DFT results

HSEsol gives Rb2LiAs7 [Cm] a net magnetic moment of 0.00 μB per atom.
r2SCAN+U+rVV10 gives MnSO4 [Cmcm] a net magnetic moment of 0.00 μB per atom.
DFT (r2SCAN) gives Sc2MnOs [Fm-3m] a net magnetic moment of 0.00 μB per atom.
r2SCAN+U gives LiCoO2 [Fd-3m] a net magnetic moment of 0.00 μB per atom.
DFT (r2SCAN) gives spinel MnFe2O4 a net magnetic moment of 0.71 μB per atom. As measured, it has a saturation moment per atom of 0.714 μB (spinel).
r2SCAN+U predicts that NiF3 [P312] has a net magnetic moment of 0.00 μB per atom.
r2SCAN+U+rVV10 gives WICl2 [Cmcm] a net magnetic moment of 0.00 μB per atom.
DFT (r2SCAN) gives AgCuZr2F11 [Cmmm] a net magnetic moment of 0.00 μB per atom.
r2SCAN+rVV10 predicts that Fr2PdBr4 [Cmce] has a net magnetic moment of 0.00 μB per atom.
DFT (r2SCAN) predicts that KOs(PO4)2 [C2/m] has a net magnetic moment of 0.00 μB per atom.
DFT (r2SCAN) predicts that Al2TeO6 [P4_2/mnm] has a net magnetic moment of 0.00 μB per atom.
r2SCAN+rVV10 gives Tl2PbCdSe4 [I-42m] a net magnetic moment of 0.00 μB per atom.